First-principles data

At the PBE+D3(BJ) level, InGaS2 (Pm) shows a bulk modulus K of 32 GPa.

At the PBEsol level, o-zirconium ruthenium phosphide (ε_[001] = +1%, uniaxial) shows a mean atomic volume of 15.0 Å³ per atom.